DFT results

| Formula | Space group | measured | Functional | Result |
|---|---|---|---|---|
| RbHg₄ | I4/mmm | - | r2SCAN meta-GGA | density 9.22 g/cm³; energy above competing phases 16 meV/atom; cohesive energy 0.74 eV/atom; states at Fermi level 0.48 per eV per atom |
| NaCl-type lanthanum monoarsenide | - | cohesive energy = 1039 kJ/mol, or 5.384 eV per atom (heats of formation) | r2SCAN+rVV10 | density 6.03 g/cm³; energy above competing phases -270 meV/atom; cohesive energy 5.48 eV/atom; states at Fermi level 0.02 per eV per atom |
| LiCu₆In₃Hf₂O₁₂ | P-31m | - | r2SCAN meta-GGA | density 6.68 g/cm³; energy above competing phases 42 meV/atom; cohesive energy 5.11 eV/atom |
| Sr2ScSbO6 | P21/c | Sr2ScSbO6 (tetragonal): density = 5.49 g/cm³ | r2SCAN meta-GGA | density 5.58 g/cm³; energy above competing phases -94 meV/atom; cohesive energy 5.69 eV/atom |